r²SCAN run on NaNbTeS (R3m), temperature: 300 finished: κ_L along the highest-κ direction at 300 K (r2SCAN, BTE) = 9.90 W/(m K), lowest directional κ_L at 300 K (r2SCAN) = 2.51 W/(m K), lattice thermal conductivity anisotropy κ_max/κ_min at 300 K (r2SCAN) = 4.0, average lattice thermal conductivity κ_L at 300 K without isotope scattering (Boltzmann transport equation, r2SCAN) = 7.67 W/(m K), average frequency-normalised phonon broadening at 300 K at the r2SCAN level = 1.1 %, off-diagonal share of the lattice thermal conductivity at 300 K from r2SCAN Boltzmann transport = 1 %